Computed values

(010)-oriented orthorhombic MnNi5 surface (space group Cmmm), d_slab = 5.2 Å by HSE06 → calculated band gap 0.00 eV
antifluorite dimagnesium silicide by HSE06 → calculated band gap 0.57 eV; vs measured: band gap = 0.78 eV (anti-fluorite)
orthorhombic Zr2CoNi2PdGe3 (space group Amm2) by HSE06 → calculated band gap 0.00 eV
tetragonal Zr2PdGe2 (space group P4/mbm) by r2SCAN+D3(BJ)-ATM → calculated band gap 0.00 eV